monoclinic NbV3O10 (space group Pm); r2SCAN+rVV10; formation energy: -2.59 eV/atom
LiInS2 (space group Pna21), (100) surface, 13.8 Å film; DFT-LDA; valence band maximum below the vacuum level: 6.12 eV
monoclinic Hf2Ti2SnS10 (space group C2/m); rev-vdW-DF2 (remark: doubtful: it includes the strain energy of another functional's geometry); formation energy: -1.38 eV/atom
tetragonal TiNb2As (space group I-4); DFT (r2SCAN); formation energy: -0.59 eV/atom
V4AlB5 (space group Amm2); SCAN (remark: doubtful: it includes the strain energy of another functional's geometry); formation energy: -0.61 eV/atom
Pb6Sn2Te5S3 (space group Cm); BEEF-vdW (remark: doubtful: it includes the strain energy of another functional's geometry); formation energy: -0.43 eV/atom
Cu2Cr3SbS8 (space group R-3m), Ag substituting for Cu, 1 in 4; DFT (r2SCAN); D(E) averaged from about 0.4 eV below to about 0.4 eV above E_F: 0.263 states/eV per atom; electron spin polarization in an energy window around E_F: 28.52 %; net spin magnetization integrated over the cell: 17.25 Bohr magnetons; maximum atom-resolved spin moment: 3.011 Bohr magnetons
Fe2Co2Ge, (0001) film, about 12 Å thick (on the ordered crystal's own axes), with Mn for the outermost Fe; hybrid DFT (HSE06); calculated E_gap: 0.00 eV
Ni3C (space group P6322), (11-20) surface, 6.8 Å film; r2SCAN+rVV10; calculated E_gap: 0.00 eV
tetragonal MgScNO (space group P4/mmm), neutral magnesium vacancy, 32-site supercell, all Δμ = 0 relative to the elemental phases; r2SCAN+rVV10 (remark: doubtful: it includes the strain energy of another functional's geometry); defect formation energy: 6.20 eV
Ti2PS2 (space group R-3m), sheet, 3 layers; vdW-DF3-opt2; energy of cleavage: 0.45 J/m²
LaYAsSb (space group R3m), (11-20) surface, 4.3 Å film; hybrid DFT (HSE06); CBM depth below vacuum: 3.08 eV
monoclinic Ca6S5 (space group C2/m); DFT (PBEsol); isotropic shear modulus μ (Hill approximation): 35.60 GPa; Hill-averaged Young's modulus: 86.94 GPa; polycrystalline Poisson's ratio ν (Hill average): 0.221; longitudinal wave velocity of the polycrystalline aggregate: 6.302 km/s; polycrystalline transverse sound velocity: 3.771 km/s; Θ_D (elastic): 429.7 K
orthorhombic Pd3Au5 (space group Cmmm); rSCAN; D(E) averaged from about 0.4 eV below to about 0.4 eV above E_F: 0.517 states/eV per atom
cubic MnAl (space group Pm-3m); DFT (r2SCAN); D(E) averaged from about 0.4 eV below to about 0.4 eV above E_F: 0.511 states/eV per atom; electron spin polarization in an energy window around E_F: -38.28 %; maximum atom-resolved spin moment: 3.373 Bohr magnetons [observed: MnAl (τ, P4/mmm): ordered moment = 1.94 μB (for Mn)]
monoclinic BaMgAu2Zn (space group C2); SevenNet-l3i5 (machine-learned potential); formation energy: -0.58 eV/atom
orthorhombic In5N2PAs2 (space group Imm2); hybrid DFT (HSE06); D(E) averaged from about 0.2 eV below to about 0.2 eV above E_F: 0.017 states/eV per atom
In7As5Sb2 (space group Cm), neutral Sb vacancy (site 1 of 2), 42-atom cell, from the pure elements; DFT (r2SCAN) (remark: doubtful); defect formation energy: 1.93 eV
orthorhombic Sr6AgMg (space group Fmmm); DFT (r2SCAN); a-axis lattice constant: 8.218 angstrom; b: 8.217 angstrom; lattice parameter c: 21.05 angstrom; crystallographic density D_x: 3.075 g cm⁻³; mean NN distance: 3.658 angstrom; Mg–neighbour distance averaged over the 8 closest atoms: 3.508 angstrom
tetragonal InBi (space group I4/m), (100) surface plane, t_film = 12.0 Å; DFT (r2SCAN); mean NN distance: 3.135 angstrom; film thickness (nucleus to nucleus): 9.519 angstrom; shortest nearest-neighbor distance: 3.078 angstrom
NbOBr2, sheet; r2SCAN+SOC; CBM depth below vacuum: 4.69 eV
trigonal Hf3TiSe8 (space group P-3m1), arsenic substitutional on selenium (site 3 of 4), 1/24 substitution; r2SCAN+D3(BJ); a-axis lattice constant: 3.712 angstrom; lattice parameter c: 24.30 angstrom; mean dopant–neighbour distance over the 3 closest atoms: 2.547 angstrom; relative change in volume per atom: -1.076 %
orthorhombic V5Ge (space group Cmmm), (010) surface plane, t_film = 12.2 Å; optB88-vdW (remark: doubtful: it includes the strain energy of another functional's geometry); surface energy γ: 3.10 J/m²
orthorhombic In3GaAlSb5 (space group Imm2), (100) surface plane, t_film = 4.5 Å; DFT (r2SCAN); valence band maximum below the vacuum level: 5.02 eV